First-principles data

[PBE] Ba3VO5 (I4/mcm, no. 140): theoretical density = 5.63 g/cm^3, formation energy ΔEcp relative to the most competing phases = 13 meV per atom, cohesive energy Ec = 5.63 eV atom⁻¹, DOS at EF = 0.71 per eV per atom
[PBE] YZr2Cu4Si4 (Immm, no. 71): bulk modulus B0 = 131 GPa
[HSE06] Cu2ZnSnSeS3 (P1, no. 1): theoretical band gap Eg = 1.29 eV
[HSE06] KCuF4 (I4/mcm): theoretical band gap Eg = 4.16 eV
[HSE06] SrAu2ThO4 (P2/m, no. 10): theoretical band gap Eg = 3.42 eV
[r2SCAN] Li2Ta3N5 (C2/m, no. 12): net spin moment = 0.00 μB/atom
[r²SCAN0] CsMgAlF6 (Imma, no. 74): theoretical direct band gap = 10.96 eV, theoretical density = 3.97 g/cm^3, formation energy ΔEcp relative to the most competing phases = -44 meV per atom
[r2SCAN] ζ-Mn2N (Pbcn): theoretical density = 6.12 g/cm^3 [measured: Mn2N (phase not stated): density = 6.51 g/cm³ (X-ray)]
[PBE] NaCdAs (Pnma): theoretical density = 4.97 g/cm^3, formation energy ΔEcp relative to the most competing phases = -86 meV per atom, cohesive energy Ec = 1.99 eV atom⁻¹, DOS at EF = 0.005 per eV per atom
[PBEsol against the same mixture] Sr5Sm2O8 (P-3m1), compare: mixture: ΔE vs. competing-phase mixture (PBEsol) = 79 meV per atom
[HSE06] PaBO4 (I41/a, no. 88): theoretical band gap Eg = 3.90 eV
[HSE06] ZnHfO3 (R3c, no. 161): theoretical direct band gap = 5.34 eV, theoretical density = 8.36 g/cm^3, formation energy ΔEcp relative to the most competing phases = 73 meV per atom
[r2SCAN] YRhTe (Pnma, no. 62): net spin moment = 0.00 μB/atom
[r²SCAN+rVV10] potassium trichlorocuprate(I) (Pnma, no. 62): V/N = 24.9 Å³ per atom
[r2SCAN] Ti4CrGa3 (I4/mcm, no. 140): V/N = 15.8 Å³ per atom
[r2SCAN] CeHfCo6B4 (P6/mmm, no. 191), non-spin-polarized: bulk modulus B0 = 232 GPa
[r²SCAN+rVV10] Rb4AuCl5 (C2/m, no. 12): theoretical density = 4.04 g/cm^3, formation energy ΔEcp relative to the most competing phases = 35 meV per atom, cohesive energy Ec = 3.25 eV atom⁻¹
[PBE] Rb3BO3 (Cmcm): net spin moment = 0.00 μB/atom
[r2SCAN] LaMnAl (Amm2, no. 38): V/N = 24.2 Å³ per atom
[r²SCAN+D4] arsenolite (arsenic(III) oxide) (Fd-3m, no. 227): theoretical density = 3.96 g/cm^3 [measured: density = 3.87 g/cm³ (cubic)]
[r2SCAN] Ba2Cu2US5 (C2/m, no. 12): max. atomic moment = 1.93 μB, magnetic polarization J = 0.10 T, magnetic energy difference ΔE = E_other − EFM (lowest-energy other order) = 13 meV per magnetic atom
[r2SCAN] BaAlSn (P63/mmc, no. 194): heat of formation = -0.57 eV atom⁻¹
[HSE06 with spin-orbit coupling] IrSbP (P21/c, no. 14): theoretical band gap Eg = 1.39 eV
[r²SCAN+rVV10] Mg5As2Te2 (P-3m1, no. 164): theoretical band gap Eg = 1.36 eV